DFT results

Within r²SCAN, HfZr8 (I4/mmm) is found to have a formation energy of 0.07 eV per atom. Within r²SCAN, V3Cr2Al (P4/mmm) is found to have a formation energy of -0.08 eV per atom. Within r2SCAN+rVV10, Rb3Ce3CrSe8 (R-3m) is found to have a formation energy of -1.70 eV per atom. La6AmO12 (R-3) was studied in r²SCAN, where its formation energy equals -3.46 eV per atom. WPd2Au (P4/mmm) was studied in r²SCAN, where its formation energy equals -0.06 eV per atom. Within r²SCAN, NaMoSbO5 (P21/c) is found to have a formation energy of -1.97 eV per atom. K3OsBr2F6 (C2/m) was studied in r²SCAN, where its formation energy equals -2.21 eV per atom. AgBi2SnSe5 (Cmc21) was studied in r2SCAN+rVV10, where its formation energy equals -0.31 eV per atom. Within r²SCAN, La15In4Al (P4/mmm) is found to have a formation energy of -0.35 eV per atom. Within r2SCAN+rVV10, NpBr3F (Ima2) is found to have a formation energy of -2.15 eV per atom. Ho7Au2Te2 (C2/m) was studied in r²SCAN, where its formation energy equals -0.97 eV per atom. Within r2SCAN+rVV10, Mg2In4Bi3 (P-1) is found to have a formation energy of -0.03 eV per atom.